When EuPd2Si2 [I4/mmm] is calculated with DFT (PBEsol), the magnetic moment is 1.36 μB per atom.
We ran PBE+U on V4Bi2O9 [Pbam] and found that its magnetic moment is 0.53 μB per atom.
We ran PBE+D3(BJ) on Sn5S8Se2 [P-3m1] (P-3m1 order with 10% unlike pairs) and found that its energy relative to the P3m1 order is 0.112 meV/atom.
We ran r2SCAN meta-GGA on Sr2OF2 [Cmmm] and found that its volume is 17.0 Å³ per atom.
We ran optB88-vdW on Pt [Fm-3m] and found that its mean Fermi velocity is 4.059 10⁵ m/s and its energy relative to the hcp structure is -55.35 meV/atom.
We ran PBE+D3(BJ) on SnSbF [P-6m2] and found that its volume is 20.4 Å³ per atom.
We ran DFT (PBEsol) on AgZn [R-3m] and found that its density of states within about 0.2 eV of the Fermi level is 0.270 states/eV per atom and its mean Fermi velocity is 12.44 10⁵ m/s.
We ran GW (G0W0 from PBE) on LaLiH2F2 [R3m] and found that its theoretical smallest direct gap is 4.575 eV.
When NbCo [Pm-3m] is calculated with DFT (PBEsol), the elastic Debye temperature is 334.0 K.
We ran DFT (PBE) on SnBi [P63/mmc] and found that its density is 8.334 g/cm³, its mean distance to the nearest neighbour is 3.201 Å, its lattice constant a is 4.402 Å, its lattice constant c is 7.782 Å and its shortest distance from Bi to another atom is 3.201 Å.
When IrCu7 [P4/mmm] ([110] axis strained uniaxially by +1.5%) is calculated with DFT (PBEsol), the volume is 11.9 Å³ per atom.
When hexagonal RbMgF3 [P63/mmc] (+2.4% biaxial strain in the (0001) plane) is calculated with DFT (PBEsol), the strain normal to the (0001) plane is -1.289 %.
When Ag2InSn [P4/mmm] is calculated with DFT (PBE), the theoretical band gap is 0.00 eV.
We ran DFT (PBEsol) on NiCr2Se4 [Fd-3m] (remark: doubtful) and found that its magnetic moment is 0.63 μB per atom.
We ran DFT (PBE) on Fe3P2O10 [C2/m] ([100] axis strained uniaxially by +2%) and found that its longest distance from Fe to its first shell of neighbours is 2.179 Å and its mean transverse strain is -0.399 %.
We ran HSE06@PBE on Ga4TeSeS2 [P3m1] (biaxially strained by -0.8% in the (0001) plane) and found that its theoretical smallest direct gap is 0.857 eV.
When InGa2N3 [Imm2] is calculated with PET-OMat-S (machine-learned potential), the elastic Debye temperature is 516.7 K.
We ran r2SCAN meta-GGA on Ga2AlSbAs2 [Imm2] and found that its volume is 24.9 Å³ per atom.
We ran PBE+D3(BJ) on CuO [P42/mmc] and found that its density of states within about 0.2 eV of the Fermi level is 0.546 states/eV per atom and its mean Fermi velocity is 3.024 10⁵ m/s.
We ran PW91 on a sheet of MgI2 and found that its lowest optical phonon at the zone centre (negative if imaginary) is 58.85 cm⁻¹.
We ran PET-OMat-S (machine-learned potential) on ScCuZn [Cmcm] and found that its volume is 16.4 Å³ per atom.
We ran PW91 on Hf2TiVO8 [Cm] and found that its magnetic moment is 0.08 μB per atom.
When Co4HfZrSi4 [C2/m] is calculated with DFT (PBE) (remark: doubtful: it includes the strain energy of another functional's geometry), the formation energy is -0.75 eV per atom.
When Zr2TaN3 [P-3m1] is calculated with DFT (PBE), the formation energy is -1.48 eV per atom.